GaAl2Mg [I-4m2] by r²SCAN => volume 17 Å^3/atom